Simulation summary

* In on Ru's site in amorphous Ru72B28, mean over sites: r²SCAN (remark: not checked against measurements; a learned potential made the glass) substitutional defect formation energy (bulk In and bulk Ru reservoirs) 0.63 eV
* the reaction Si(CH3)3(N(C(CH3)(NCH3))(CH3))* → Me-amd* + Si(CH3)3* on Co(0001), Me-amd: N,N'-dimethylacetamidinate: harmonic transition-state theory on RPBE//rev-vdW-DF2 log10 of the reverse reaction rate per site in s⁻¹ at unit coverages and 300 °C -8.5, log10 of the reactive sticking coefficient at 300 °C -29.0
* loss of one Cl atom from adsorbed AlClI₂ to the surface, forming AlI₂* and Cl*, on Al-terminated NiAl(100): rev-vdW-DF2 Al-Cl separation at the saddle point for the dissociating bond 3.02 angstrom, magnitude of the imaginary frequency at the transition state in the rigid-slab approximation 106 1/cm, net atomic Bader charges summed over the adsorbate in the transition state -1.85 e, ZPE correction to the forward barrier -0.03 eV
* clean (111)-oriented Cu₂O surface, C atom (in C2H5Zn; bonded to 3 H and C, and to Cu of the surface) of reacted ZnEt2 (split into C2H5Zn (on Cu and O) and C2H5O (with O from the slab, with no bond to the surface)), areal coverage of 0.81 per square nanometer: HSE06 ΔSCF on r²SCAN+rVV10 geometries (remark: not checked against measurements; another termination may be more stable; the surface is metastable, as it has a lower form; includes a rearrangement of the slab; other products may be lower) carbon 1s binding-energy shift relative to gas-phase Zn(C2H5)2 C bonded to 3 H and C 0.08 eV